DFT results

Formula  System  Theory  Remark  Result
amorphous HfO<sub>2</sub> film surface with an areal OH density of 6.7/nm²  reaction O-H* + ZnEt2 → O-ZnEt* + C2H6 (ZnEt2 = diethylzinc) at a full inhibitor layer of (dimethylamino)trimethylsilane (bound by SiMe3(NMe2) + H* → SiC3H9* + C2H7N; 2.5 per nm²), less one molecule per cell,, 1.19 nm² cell, gas at 10 Pa  transition-state theory on rev-vdW-DF2//r²SCAN+rVV10  not checked against measurements; one patch of a glass that a learned potential made; with estimated vibrations  Arrhenius activation energy of the reaction from the adsorbed state (250 °C) 0.30 eV; log10 of the rate constant of the reaction from the adsorbed state in s⁻¹ (250 °C) 10.3; log10 of the reverse rate constant in s⁻¹ (250 °C) 0.0; Arrhenius activation energy of desorption of the gaseous product (250 °C) 0.19 eV; log10 of the rate constant of desorption of the gaseous product in s⁻¹ (250 °C) 12.7; log10 of the reaction probability per collision (250 °C) -0.9
amorphous SiO<sub>2</sub> film surface with an areal OH density of 4.1/nm²  reaction Ru(tmm)(CO)3 → Ru(tmm)(CO)2* + CO (Ru(tmm)(CO)3 = tricarbonyl(trimethylenemethane)ruthenium) at a full inhibitor layer of phenol (bound by phenol + OH* → C6H5O* + H2O; 4.1 per nm²), less one molecule per cell,, 1.45 nm² cell, gas at 10 Pa  transition-state theory on optB88-vdW//r²SCAN+rVV10  not checked against measurements; a product has no bond to the surface, and might desorb; from a constrained structure, not a true saddle; one patch of a glass that a learned potential made; the constraint may raise the top; the slab has a lower form; with estimated vibrations  log10 of the net rate per site in s⁻¹, ignoring competing reactions (150 °C) -25.6; log10 of the net rate per site in s⁻¹, ignoring competing reactions (250 °C) -21.0; log10 of the net rate per site in s⁻¹, ignoring competing reactions (350 °C) -17.9
bare TiN(100) slab  reaction GaMe3 → GaMe2* + Me* (GaMe3 = trimethylgallium) at a full inhibitor layer of butanethiol (bound by BuSH → C4H9S* + ½ H2; 5.6 per nm²), less one molecule per cell,, 1.78 nm² cell, gas at 10 Pa  transition-state theory on rev-vdW-DF2//r²SCAN+rVV10  not checked against measurements; from a constrained structure, not a true saddle; the inhibitors move aside, over an unknown barrier; the reference layer relaxed to a lower form; with estimated vibrations  log10 of the rate constant of the reaction from the adsorbed state in s⁻¹ (250 °C) -1.1
clean tungsten (110) surface  (cyclopentadienyl)tris(dimethylamido)hafnium adsorbed on a full inhibitor layer of butanethiol (bound by BuSH → C4H9S* + ½ H2; 6.1 per nm²), less one molecule per cell,, 1.48 nm² cell, gas at 10 Pa  transition-state theory on optB88-vdW//r²SCAN+rVV10  not checked against measurements; the reference layer relaxed to a lower form; with estimated vibrations  log10 of the equilibrium fractional coverage by the intact molecule, ignoring reactions (250 °C) -8.1
clean ruthenium (0001) surface  reaction [C8H17S]* + RuO4 → [C8H17S]ORuO3* at a full inhibitor layer of 1-octanethiol (bound by OctSH → C8H17S* + ½ H2; 5.7 per nm²), 1.57 nm² cell, gas at 10 Pa  transition-state theory on optB88-vdW//r²SCAN+rVV10  not checked against measurements; from a constrained structure, not a true saddle; the adsorbed precursor is ionized, so this holds only at about one per cell; the top may be a constrained point on the way into the layer; with estimated vibrations  log10 of the rate constant of the reaction from the adsorbed state in s⁻¹ (250 °C) -0.1